Formula & Space group & System & Theory & Remark & Top optical phonon [cm⁻¹] \\
\hline
Pt5GaP & P4/mmm & -4.5% [110] uniaxial strain & DFT-PBEsol & without LO-TO splitting & 380 \\
Bi2Ti4O11 & C2/m & -0.5% [010] uniaxial strain & DFT-PBEsol & without LO-TO splitting & 882 \\